Compound	System	Method	Remark	Result
InP(110) surface carrying 1.4 adsorbed hydrogen atoms per nm², with no adsorbates beforehand	reaction 1/2 H2(g) → H(surface), 1.47 nm² surface cell	RPA@PBEsol//r2SCAN+rVV10	r2SCAN+rVV10 missed its lab check on metals	avg. reaction energy, zero to current coverage -0.10 eV
F-decorated MoS₂ single layer, 2.9 F adatoms per nm²	reaction 1/2 F2(g) → F(surface), 1.40 nm² surface cell	HSE06//r2SCAN+rVV10	not checked against measurements; a rebuilt layer, which a real surface needn't reach	avg. reaction energy, zero to current coverage -0.97 eV; mean ΔE_rxn from 1.4 nm⁻² up to this coverage -1.22 eV
initially bare Si0.5Ge0.5(100), with buckled dimers (p(2×2)), after adsorbing 13.1 Br per nm²	reaction HBr(g) → Br(surface) + 1/2 H2(g), 1.23 nm² surface cell	rev-vdW-DF2//r2SCAN+rVV10	r2SCAN+rVV10 missed its lab check on metals; a rebuilt layer, which a real surface needn't reach; one random arrangement of the alloy	avg. reaction energy, zero to current coverage -1.01 eV
previously adsorbate-free (10-10) face of AlN loaded with 2.2 HCl per square nanometer	reaction HCl(g) → HCl(surface, split or whole), 0.93 nm² surface cell	HSE06//r2SCAN+rVV10	not checked against measurements	avg. reaction energy, zero to current coverage -3.47 eV; mean ΔE_rxn from 1.1 nm⁻² up to this coverage -3.67 eV
initially bare Ni(111), after adsorbing 4.8 Cl per nm²	reaction HCl(g) → Cl(surface) + 1/2 H2(g), 0.62 nm² cell	RPBE//r2SCAN+rVV10	r2SCAN+rVV10 missed its lab check; its electronic state is in doubt	avg. reaction energy, zero to current coverage -0.79 eV
hydroxylated anatase TiO₂(001), with 4.7 terminal OH per nm², after replacing 3.1 OH per nm² by Cl	reaction OH(surface) + 1/2 Cl2(g) → Cl(surface) + 1/2 O2(g) + 1/2 H2(g), 1.28 nm² surface cell	HSE06//r2SCAN+rVV10	not checked against measurements	avg. reaction energy, zero to current coverage 1.64 eV
clean Al(100) surface after uptake of 18.9 H atoms/nm²	reaction 1/2 H2(g) → H(surface), 1.27 nm² surface cell	r2SCAN+rVV10	this method missed its lab check	avg. reaction energy, zero to current coverage -0.04 eV; mean ΔE_rxn from 12.6 nm⁻² up to this coverage -0.02 eV
initially bare Cu(100), after adsorbing 15.8 H per nm²	reaction H(g) → H(surface), 1.01 nm² cell	rev-vdW-DF2//r2SCAN+rVV10	r2SCAN+rVV10 missed its lab check; a rebuilt layer, which a real surface needn't reach	avg. reaction energy, zero to current coverage -2.48 eV
4H-SiC(0001), with one H on each top Si atom, after adsorbing 1.0 O per nm²	reaction 1/2 O2(g) → O(surface), 0.98 nm² surface cell	r2SCAN+rVV10	this method missed its lab check on metals; on the hexagonally stacked one of this polytype's two terraces	avg. reaction energy, zero to current coverage -3.46 eV
SiO₂(0001) (α-quartz, 9.7 geminal silanols per nm² as prepared) after adsorption of HCl to a coverage of 2.8 per nm²	reaction HCl(g) → HCl(surface, split or whole), 1.44 nm² surface cell	RPA@PBEsol//r2SCAN+rVV10	not checked against measurements	avg. reaction energy, zero to current coverage -0.12 eV
previously adsorbate-free (111) face of bixbyite-structure In₂O₃ carrying 4.5 hydrogen adatoms per square nanometer	reaction H(g) → H(surface), 1.78 nm² surface cell	r2SCAN+rVV10	not checked against measurements; a rebuilt layer, which a real surface needn't reach; electrons probably enter the slab's conduction band, so it's sensitive to the cell and method	avg. reaction energy, zero to current coverage -2.72 eV
initially pristine (10-10) surface of β-Si₃N₄ in which 6.0 nitrogen atoms per nm² have each been exchanged for 3 F	reaction N(surface) + 3 HF(g) → 3 F(surface) + NH3(g), 1.32 nm² surface cell	HSE06//r2SCAN+rVV10	not checked against measurements; a rebuilt layer, which a real surface needn't reach	avg. reaction energy, zero to current coverage -4.93 eV; mean ΔE_rxn from 4.5 nm⁻² up to this coverage -2.77 eV
clean Pd(110) surface after uptake of 4.7 Cl atoms/nm²	reaction Cl(g) → Cl(surface), 0.86 nm² surface cell	rev-vdW-DF2//r2SCAN+rVV10	r2SCAN+rVV10 missed its lab check; its electronic state is in doubt; r2SCAN+rVV10's magnetism here may be an artefact	avg. reaction energy, zero to current coverage -3.33 eV
clean Rh(100) surface after uptake of 13.9 O atoms/nm²	reaction H2O(g) → O(surface) + H2(g), 1.15 nm² surface cell	rev-vdW-DF2//r2SCAN+rVV10	r2SCAN+rVV10 missed its lab check; a rebuilt layer, which a real surface needn't reach	avg. reaction energy, zero to current coverage 0.75 eV
wurtzite ZnO(0001) hydroxylated with 5.6 bridging OH per nm², after substitution of 3.7 OH per nm² by Cl	reaction OH(surface) + HCl(g) → Cl(surface) + H2O(g), 1.08 nm² surface cell	RPBE//r2SCAN+rVV10	not checked against measurements; the polar slab has an unscreened field	avg. reaction energy, zero to current coverage -0.99 eV; mean ΔE_rxn from 1.9 nm⁻² up to this coverage -0.91 eV
initially bare amorphous InGaZnO4, after replacing 1.7 O per nm² by S	reaction O(surface) + 1/2 S2(g) → S(surface) + 1/2 O2(g), 1.16 nm² cell	RPBE//r2SCAN+rVV10	not checked against measurements; one patch of a glass that a learned potential made	avg. reaction energy, zero to current coverage 0.31 eV